Computed values

compound & symmetry & system & functional & total (electronic + ionic) dielectric constant passed to AMSET & effective PO phonon energy ħω_PO [meV] \\
\hline
Cu$_2$AlBSe$_4$ & I$\bar{4}$, No. 82 & - & phonons at Γ and the response to a field (r2SCAN) & 9.5 & 42 \\
Ga3AlSe4 & P63mc & - & phonons at Γ and the response to a field (r2SCAN+rVV10) & 8.6 & 33 \\
caesium silver bismuth chloride double perovskite & Fm$\bar{3}$m, No. 225 & - & phonons at Γ and the response to a field (r2SCAN) & 11.1 & 19 \\
scandium(III) oxide (Sc$_2$O$_3$) & R$\bar{3}$c, No. 167 & - & phonons at Γ and the response to a field (r2SCAN) & 19.0 & 86 \\
Tl$_2$CdSnTe$_4$ & I$\bar{4}$2m, No. 121 & - & phonons at Γ and the response to a field (r2SCAN+rVV10) & 28.3 & 9 \\
BiGa$_2$S$_4$ & P4/nnc, No. 126 & - & phonons at Γ and the response to a field (r2SCAN+rVV10) & 14.3 & 29 \\
Sc4SeS5 & Cm & temperature: 600, bands: hse06, carriers: electrons, doping: 19 & phonons at Γ and the response to a field (r2SCAN) & 20.8 & 43 \\
MgHgTe$_2$ & I$\bar{4}$2d, No. 122 & temperature: 600, bands: hse06, carriers: electrons, doping: 19 & phonons at Γ and the response to a field (r2SCAN) & 13.3 & 13 \\